Computed values

AlH2(Me-amd) adsorbed on Al/Sc-terminated Al3Sc(111), Me-amd: N,N'-dimethylacetamidinate; r2SCAN+rVV10//rev-vdW-DF2 (remark: the same calculation in rev-vdW-DF2 missed its lab check on binding energies; some starts fell apart, so it may be short-lived); harmonic free energy of adsorption at 10 Pa (200 °C) 0.03 eV
amorphous In-Ga-Zn oxide (In:Ga:Zn = 5:1:6), In atom (bonded to 4 O; 3.43 Å from the defect) at an O vacancy with one H 3.7 Å away (charge -1; as H on metal; the missing O was bonded to 2 In and 2 Zn; the metals nearest to the vacant site are Zn at 1.8 Å, In at 2.0 Å, Zn at 2.3 Å, In at 2.7 Å and In at 3.4 Å); LAK on r2SCAN geometries (remark: such values missed their lab check, which had only other elements; a learned potential made the glass; it may ionize in a larger cell; metals trap two of the electrons, and in HSE06 such forms are almost never as stable as charge +1; the sign means little, as η is near 1); quadrupole coupling C_Q of ¹¹⁵In -222 MHz
reaction in which HF, acting with the H3O⁺ cation, splits the Hf–O bond of HfF3–OSi(OH)3 (a cluster model of hafnium silicate) in water, via initial addition of the incoming ligand to the metal, 1 M etchant as a preformed complex, 3 added explicit waters; LC-ωPBE-D3(BJ)/SMD//B3LYP-D4 (remark: this method missed its lab check; includes the metal's uptake of water; the metal may hold too few waters; forms with a further bridge, which can be much lower, were left out); Gibbs energy of the reactant complex relative to the separated reactants (25 °C) -57.5 kJ/mol; Gibbs energy of the first transition state relative to the separated reactants (Hf-F forms and H transfer, 25 °C) -21.0 kJ/mol; Gibbs energy of the intermediate relative to the separated reactants (with the bond whole and a new group other than water on the metal, 25 °C) -69.1 kJ/mol; Gibbs energy of the second transition state relative to the separated reactants (Hf-O breaks, 25 °C) -53.7 kJ/mol; Gibbs energy of the product complex relative to the separated reactants (25 °C) -79.1 kJ/mol
(10-10) surface of GaN, capped with one F per top-layer Ga and one H per top-layer N, after removal of 2.0 N per nm² with 3 F put in place of each, surface area of 0.99 nm² per cell; r2SCAN+rVV10 (remark: a rebuilt layer, which a real surface needn't reach); mean Bader charge before the modification (lifted surface Ga bonded to 2 F of the added atoms) 1.80 e; mean Bader charge after the modification (lifted surface Ga bonded to 2 F of the added atoms) 2.15 e
V_Mo on the Si-terminated C11b MoSi2(112) surface, lowest-energy surface reconstruction found within the (1×1) cell; RPBE + transition-state theory with r2SCAN vibrations (remark: the same calculation in r2SCAN missed its lab check on pure metals' adatoms; its lowest form is Si vacancy plus Mo vacancy plus Si adatom; a lower path may exist; a lower form of the defect may exist; may depend on the cell's size; this form of the face wouldn't be stable in equilibrium); log10 of the defect's own diffusion coefficient in cm²/s at 300 °C (across [11-1]) -35.2
clean Si(001)-2×1, gain peak (mostly the Si-H stretch of SiH bonded to three Si) in the infrared difference spectrum (after less before, reacting groups only, field normal to the surface, 20 cm-1 line width) of the step SiH3Cl(g) → SiH2Cl* + H* (at neighbouring atoms of two dimers in one row (bare Si and bare Ge)), 2.4 nm² cell; r2SCAN+rVV10 (remark: the product may have lower forms); harmonic wavenumber 2152 cm-1
Ge_2O≡Ge• dangling bond with added NH2, near the GeO2/Ge(001) interface, 0.8 Å deep in Ge, measured from interface 1; HSE06 (remark: one site in one model; the passivant also bonds to other atoms; its depth differs with its charge); net spin moment (charge state 0) 0.00 μB
amorphous GaZnO_x (Ga/Zn = 1/5), Zn atom (bonded to 4 O; 3.69 Å from the defect) at interstitial H (charge -1; as H on metal; nearest metals Zn at 1.6 Å, Zn at 1.7 Å, Zn at 2.4 Å, Zn at 2.4 Å and Zn at 3.0 Å); r2SCAN (remark: such values missed their lab check; a learned potential made the glass; usually not the lowest form at this charge; the sign means little, as η is near 1); quadrupole coupling C_Q of ⁶⁷Zn 17.2 MHz; field-gradient asymmetry η 1
gas-phase ligand exchange Al(CH3)2Cl + Si(CH3)3(N(CH3)2) → Al(N(CH3)2)(CH3)2 + SiCl(CH3)3; PW6B95-D3(BJ)//ωB97X-D3(BJ) (remark: not checked against measurements); activation enthalpy at 298 K (from separated reactants, singlet path) 22.7 kJ/mol
amorphous InGaO_x (In/Ga = 1/5), O atom (bonded to 3 Ga; 2.38 Å from the defect) at an O vacancy with one H 4.1 Å away (charge +1; as H on metal; the missing O was bonded to 3 Ga; the metals nearest to the vacant site are Ga at 2.2 Å, Ga at 2.6 Å, Ga at 2.9 Å, Ga at 3.1 Å and Ga at 3.1 Å); HSE06 on r2SCAN geometries (remark: such values missed their lab check; a learned potential made the glass); quadrupole coupling C_Q of ¹⁷O 5.65 MHz
reaction MoH2Cp2* → MoH2(cyclo[CCHCHCHCH])(Cp)* + H* on Mo(321) precovered with 10.8 NH per nm², in-plane cell area 1.67 nm²; harmonic transition-state theory on rev-vdW-DF2 (remark: this method missed its lab check on clean surfaces' barriers; a pose with a barely broken bond is lower; an adsorbed state may be short-lived; may be too fast, as any rise to the separated fragments isn't counted); log10 of the forward rate constant in s⁻¹ (200 °C) 4.5; log10 of the forward rate constant in s⁻¹ (300 °C) 5.7; log10 of the forward rate constant in s⁻¹ (400 °C) 6.6
In-Ga-Zn oxide (amorphous, 1:3:6 metal atomic ratio), In atom (with a share of the trapped electrons; neighbours O at 2.07, 2.18, 2.27 and 2.44 Å; nearest metal Ga at 2.59 Å; 2.16 Å from the defect) at an O vacancy holding one H (charge -1; as H on metal; the missing O was bonded to 1 In, 1 Ga and 2 Zn; nearest metals Zn at 1.9 Å, Zn at 2.0 Å, Ga at 2.0 Å, In at 2.2 Å and Zn at 2.8 Å); HSE06 on r2SCAN geometries (remark: such values missed their lab check, which had only other elements; a learned potential made the glass; it may ionize in a larger cell; metals trap two of the electrons, and in HSE06 such forms are almost never as stable as charge +1; the sign means little, as η is near 1); quadrupole coupling C_Q of ¹¹⁵In 389 MHz; field-gradient asymmetry η 0.89
amorphous InGaO_x (In/Ga = 2/1), O atom (bonded to 2 In and 1 Ga; 3.21 Å from the defect) at an O vacancy holding one H (charge -1; as H on metal; the missing O was bonded to 1 In and 2 Ga; nearest metals Ga at 1.7 Å, Ga at 1.9 Å, In at 1.9 Å, In at 3.2 Å and In at 3.3 Å); r2SCAN (remark: such values missed their lab check; a learned potential made the glass; it may ionize in a larger cell; metals trap two of the electrons, and in HSE06 such forms are almost never as stable as charge +1); quadrupole coupling C_Q of ¹⁷O 4.85 MHz; field-gradient asymmetry η 0.50
amorphous GaZnO_x (Ga/Zn = 1/2), O atom (bonded to 1 Ga and 2 Zn; 4.00 Å from the defect) at interstitial H (charge -1; as H on metal; nearest metals Zn at 1.6 Å, Zn at 1.7 Å, Zn at 2.0 Å, Zn at 2.7 Å and Zn at 3.4 Å); LAK on r2SCAN geometries (remark: such values missed their lab check; a learned potential made the glass; usually not the lowest form at this charge); quadrupole coupling C_Q of ¹⁷O 4.21 MHz
gas-phase ligand exchange NiCl2 + Si(CH3)3(N(CH3)2) → Ni(N(CH3)2)Cl + SiCl(CH3)3; transition-state theory with Eckart tunneling on ωB97M-V//ωB97X-D3(BJ) (remark: not checked against measurements; the pair may be trapped as a complex); log10 of the rate constant in cm³ molecule⁻¹ s⁻¹ (100 °C, high-pressure limit) -19.5; log10 of the rate constant in cm³ molecule⁻¹ s⁻¹ (200 °C, high-pressure limit) -18.6; log10 of the rate constant in cm³ molecule⁻¹ s⁻¹ (300 °C, high-pressure limit) -17.9; log10 of the rate constant in cm³ molecule⁻¹ s⁻¹ (400 °C, high-pressure limit) -17.5
gas-phase silylation reaction SiH3N(CH3)2 + Si2Cl6 → CH3N(CH3)SiH2SiCl3 + SiHCl3; r2SCAN-D4//ωB97X-D3(BJ) (remark: not checked against measurements); activation enthalpy at 298 K (from separated reactants, singlet path) 189.7 kJ/mol
H_i near the o-HfO2(100)/a-Al2O3 interface, within amorphous Al2O3, 3.6 Å off interface 1, attached to 1 O in charge state q = +1, to 2 Al in charge state q = -1; HISS (remark: one site in one model; includes a wider rearrangement of the stack; the same calculation in HSE06 missed its lab check); transition level above valence band of orthorhombic HfO2 (+1/-1) 4.68 eV
cubic Sc2O3, Mg-vacancy pair (MgSc–VO), charge +1, on the Sc site with 6 O at 2.08 to 2.16 Å, atom: O with 3 Sc at 2.06 to 2.14 Å and 1 Mg at 2.11 Å, 2.1 Å from the defect; r2SCAN; Bader charge of O (ground state) -1.44 e; change in the Bader charge of O (from the perfect crystal) -0.06 e
In-Ga-Zn oxide (amorphous, 3:1:1 metal atomic ratio), O atom (bonded to 1 In, 1 Ga and 1 Zn; 3.17 Å from the defect) at an O vacancy holding two H (charge 0; as two H on metals; the missing O was bonded to 2 In and 1 Ga; nearest metals In at 1.8 Å, Ga at 2.0 Å, In at 2.9 Å, Zn at 3.1 Å and In at 3.3 Å); LAK on r2SCAN geometries (remark: such values missed their lab check; a learned potential made the glass; includes a lasting rearrangement of the glass); quadrupole coupling C_Q of ¹⁷O 4.68 MHz
SiH2I2 adsorbed on fluorinated bixbyite Y2O3(111) with 3.1 bridging F per nm², molecularly adsorbed at 0.52 per nm²; r2SCAN+rVV10 (remark: at best metastable, as a reacted form is lower in r2SCAN+rVV10); shortest bond from adsorbate I to surface Y 3.33 Å; shortest bond from adsorbate H to surface Y 2.35 Å; shortest bond from adsorbate Si to surface O 1.70 Å; largest change in I-Si bond length on adsorption 0.144 Å; largest change in Si-H bond length on adsorption 0.057 Å
the gas-phase dissociative electron attachment e⁻ + SiBr(NMe2)2 → SiBr(NMe2)⁻ + NMe2; CCSD(T)//ωB97X-D3(BJ) (remark: not checked against measurements); thermochemical threshold energy at 0 K 1.56 eV
initially bare rutile SnO2(110), after adsorbing 2.3 HBr per nm², removal of one surface atom as H2O(g), 1.29 nm² cell; HSE06//r2SCAN+rVV10 (remark: not checked against measurements; an upper bound; sensitive to the slab's thickness); removal energy (at the easiest site found, with any ligands taken from the surface) 3.42 eV
gaseous MoCp2, name: bis(cyclopentadienyl)molybdenum; PBE0-D3(BJ)//ωB97X-D3(BJ); adiabatic electron affinity 0.49 eV
GeS2 in non-crystalline form, one HCl molecule, lowest-energy site in one cell, centered 3.56 Å from the nearest atom of the pristine glass, shortest contact H–S 2.33 Å; r2SCAN on r2SCAN+rVV10 geometries (remark: not checked against measurements; a learned potential made the glass; for the intact gas, which may also react with the glass); solution energy (from the free gas, negative if bound) -0.26 eV